DFT results

We ran LAK on r2SCAN geometries on a Ga atom (bonded to 4 O at 1.81 to 1.86 Å) in amorphous Ga-Zn-O with Ga:Zn = 5:1 (defect-free, melt-quenched sample 7) (remark: such values missed their lab check; a learned potential made the glass) and found that its ⁷¹Ga quadrupole coupling constant (C_Q) is 8.9 MHz. We ran LAK on r2SCAN geometries on a Ga atom (neighbours O at 1.85, 1.86, 2.04 and 2.12 Å; H at 1.67 Å; nearest metal Ga at 3.10 Å; 1.67 Å from the defect) at an O vacancy holding two H (charge +2; as one H on metal and a hydroxyl; the missing O was bonded to 2 In and 2 Ga; nearest metals Ga at 2.0 Å, In at 2.3 Å, Ga at 2.3 Å, In at 3.0 Å and In at 3.3 Å) in amorphous In-Ga-O with In:Ga = 1:1 (remark: such values missed their lab check; a learned potential made the glass; the sign means little, as η is near 1) and found that its ⁷¹Ga quadrupole coupling constant (C_Q) is 26.2 MHz and its asymmetry ηQ of the quadrupole coupling tensor is 0.94. We ran r²SCAN on a Ga atom (bonded to 4 O; 2.74 Å from the defect) at an O vacancy (charge +2; the missing O was bonded to 4 In; nearest metals In at 2.2 Å, In at 2.4 Å, In at 2.6 Å, Ga at 2.7 Å and In at 2.8 Å) in amorphous indium gallium zinc oxide with an atomic ratio of In:Ga:Zn = 2:3:1 (remark: such values missed their lab check; a learned potential made the glass) and found that its ⁷¹Ga quadrupole coupling constant (C_Q) is 18.7 MHz and its asymmetry ηQ of the quadrupole coupling tensor is 0.88. We ran r2SCAN with semicore states on a Ga atom (bonded to 4 O at 1.82 to 1.87 Å) (the higher in coupling of 2 such) in Ga2O3 in the amorphous state (defect-free, melt-quenched sample 5) (remark: such values missed their lab check; a learned potential made the glass) and found that its ⁷¹Ga quadrupole coupling constant (C_Q) is 28.1 MHz. When a Ga atom (neighbours O at 1.89, 1.93, 1.93 and 2.14 Å; H at 1.65 Å; nearest metal Ga at 2.89 Å; 1.65 Å from the defect) at an O vacancy holding one H (charge +1; as H on metal; the missing O was bonded to 1 In and 2 Ga; nearest metals Ga at 2.0 Å, In at 2.1 Å, Ga at 3.0 Å, Ga at 3.1 Å and Ga at 3.6 Å) in amorphous In-Ga-O with In:Ga = 1:5 is calculated with LAK on r2SCAN geometries (remark: such values missed their lab check; a learned potential made the glass; the sign means little, as η is near 1), the ⁷¹Ga quadrupole coupling constant (C_Q) is 19.0 MHz and the asymmetry ηQ of the quadrupole coupling tensor is 0.86. We ran LAK on r2SCAN geometries on a Ga atom (bonded to 5 O; 3.35 Å from the defect) at interstitial H (charge -1; as H on metal; nearest metals Ga at 1.6 Å, Zn at 1.8 Å, Ga at 3.0 Å, Ga at 3.1 Å and Ga at 3.2 Å) in amorphous Ga-Zn-O with Ga:Zn = 2:1 (remark: such values missed their lab check; a learned potential made the glass; usually not the lowest form at this charge; includes a lasting rearrangement of the glass) and found that its ⁷¹Ga quadrupole coupling constant (C_Q) is -8.9 MHz.